First-principles data

Formula & Symmetry & Functional & Result \\
\hline
Nb3O7F & Cm & r2SCAN & Bader volume averaged over Nb sites 9.0 Å^3; Bader volume averaged over O sites 13.6 Å^3; Bader volume averaged over F sites 13.1 Å^3 \\
Cs2In6Ge3Te14 & P-3m1, No. 164 & r2SCAN+rVV10 & Bader volume averaged over Cs sites 45.3 Å^3; Bader volume averaged over In sites 23.6 Å^3; Bader volume averaged over Ge sites 20.2 Å^3; Bader volume averaged over Te sites 46.3 Å^3 \\
Nd2MoO6 & I41/acd, No. 142 & r2SCAN & Bader volume averaged over Nd sites 16.5 Å^3; Bader volume averaged over Mo sites 9.8 Å^3; Bader volume averaged over O sites 14.3 Å^3 \\
CdGa4Bi4S & R3m & r2SCAN+rVV10 & Bader volume averaged over Cd sites 24.7 Å^3; Bader volume averaged over Ga sites 22.0 Å^3; Bader volume averaged over Bi sites 39.5 Å^3; Bader volume averaged over S sites 31.2 Å^3 \\
Co4BP3 & Pm, No. 6 & r2SCAN & Bader volume averaged over Co sites 9.4 Å^3; Bader volume averaged over B sites 8.6 Å^3; Bader volume averaged over P sites 12.4 Å^3 \\
Y2NiGa & P4/mmm, No. 123 & r2SCAN & Bader volume averaged over Y sites 16.4 Å^3; Bader volume averaged over Ni sites 23.8 Å^3; Bader volume averaged over Ga sites 27.6 Å^3 \\
Nb2Se & C2/m, No. 12 & r2SCAN & Bader volume averaged over Nb sites 16.5 Å^3; Bader volume averaged over Se sites 23.3 Å^3 \\
V6FeIn & Pm-3 & r2SCAN & Bader volume averaged over V sites 12.4 Å^3; Bader volume averaged over Fe sites 16.6 Å^3; Bader volume averaged over In sites 20.0 Å^3 \\
Sn5TeSe4 & I4 & r2SCAN+rVV10 & Bader volume averaged over Sn sites 24.6 Å^3; Bader volume averaged over Te sites 36.1 Å^3; Bader volume averaged over Se sites 30.9 Å^3 \\
Ti6GaAs2 & P-62m & r2SCAN & Bader volume averaged over Ti sites 12.4 Å^3; Bader volume averaged over Ga sites 22.1 Å^3; Bader volume averaged over As sites 24.3 Å^3 \\
FrTaN2 & I-42d & r2SCAN & Bader volume averaged over Fr sites 36.9 Å^3; Bader volume averaged over Ta sites 12.2 Å^3; Bader volume averaged over N sites 19.6 Å^3 \\
KIn3S5 & C2/m & r2SCAN & Bader volume averaged over K sites 22.9 Å^3; Bader volume averaged over In sites 15.6 Å^3; Bader volume averaged over S sites 29.3 Å^3 \\
SrPd5Bi2 & Immm, No. 71 & r2SCAN & Bader volume averaged over Sr sites 19.6 Å^3; Bader volume averaged over Pd sites 20.5 Å^3; Bader volume averaged over Bi sites 24.5 Å^3 \\
BaIrO3 & P63mc & r2SCAN & Bader volume averaged over Ba sites 23.5 Å^3; Bader volume averaged over Ir sites 11.9 Å^3; Bader volume averaged over O sites 12.8 Å^3 \\
Sr2Au3Sn & Pmm2, No. 25 & r2SCAN & Bader volume averaged over Sr sites 19.0 Å^3; Bader volume averaged over Au sites 30.0 Å^3; Bader volume averaged over Sn sites 29.7 Å^3 \\
Y2RuZn16 & R3m, No. 160 & r2SCAN & Bader volume averaged over Y sites 16.4 Å^3; Bader volume averaged over Ru sites 18.6 Å^3; Bader volume averaged over Zn sites 15.1 Å^3 \\